DFT results

Task: estimate the B2GP-PLYP-D3(BJ)//ωB97X-D3(BJ) result for gaseous ReO3(OH) (name: hydroxotrioxorhenium) (remark: not checked against measurements; spin-contaminated).
Answer: vertical ionization energy 12.44 eV

Q: What does r2SCAN+rVV10 give for SnCl4 on an initially clean (010) face of NiSi, orthorhombic Pnma cell, shortest axis b (coverage 0.89 per nm², reacted: split into SnCl2 (on Ni and Si) and 2 × Cl (on Si), 2 Sn-Cl bonds opened) (remark: not checked against measurements; the thin slab distorts; the surface is metastable, as it has a lower form; other products may be lower)?
A: The energy change on reactive adsorption of the gas-phase molecule (negative if exothermic) is -4.30 eV.